formula  space group  system  functional  remark  result
initially bare amorphous InGaZnO4, after adsorbing 15.5 H per nm²  -  1.16 nm² cell  r²SCAN+rVV10  a rebuilt layer, which a real surface needn't reach; electrons probably enter the slab's conduction band, so it's sensitive to the cell and method; one patch of a glass that a learned potential made  average Bader atomic charge before the modification, for lifted surface Ga bonded to 1 of the added H 1.96 e; mean Bader charge after the modification, lifted surface Ga bonded to 1 H of the added atoms 1.68 e; d_avg of uncleaved gallium–oxygen back bonds before the surface is modified (surface Ga subsequently raised and coordinated by 1 added H) 1.828 Å; d_avg of uncleaved gallium–oxygen back bonds once the surface is modified (lifted surface Ga carrying 1 added H) 1.839 Å
NiAl  Pm-3m  Rh migration by the vacancy mechanism, on Ni's site, paired with a vacancy of Ni  r²SCAN  not checked against measurements; activation energies built on it missed their lab check  3D migration barrier 3.18 eV; peak energy of the highest impurity–vacancy exchange step, measured from the most strongly bound impurity–vacancy pair 3.18 eV
atomic S adsorbed on clean Co(0001)  -  θ = 1.19 nm⁻²  RPBE  the same calculation in r2SCAN+rVV10 missed its lab check  binding energy to the surface (negative if bound) -4.64 eV
Rh (rhodium)  Fm-3m  He_i center, at 1 bar He, assuming no compound formation  r²SCAN+rVV10 on rescaled r²SCAN geometries  not checked against measurements  common logarithm of the equilibrium He-to-host atom ratio in solid solution at 100 °C -75.6; common logarithm of the equilibrium He-to-host atom ratio in solid solution at 400 °C -44.3; common logarithm of the equilibrium He-to-host atom ratio in solid solution at 800 °C -29.7